DFT results

hexagonal Al6Zn2Fe (P-62m, No. 189), point defect V_Zn (q = 0), 27 atoms/cell | r2SCAN | density of states within about 0.4 eV of the Fermi level 0.446 states/eV per atom
β-diniobium carbide, point defect Ag_Nb, substitution level 1/18 | SCAN+rVV10 | density of states within about 0.4 eV of the Fermi level 0.452 states/eV per atom